Calculated properties

* In4Se3S (P2/m), sheet, 2 layers: r2SCAN+D3(BJ) energy of cleavage 0.27 J m-2